Computed values

NbSnTe4 (space group P2/m)
functional: PBE+D3(BJ)
crystallographic density Dx: 6.912 g/cm3
average distance from each atom to its closest neighbor: 2.821 Å
unit-cell edge length a: 6.240 Å
b-axis length: 3.752 Å
lattice parameter c: 7.424 Å
lattice parameter β (conventional cell): 93.69 °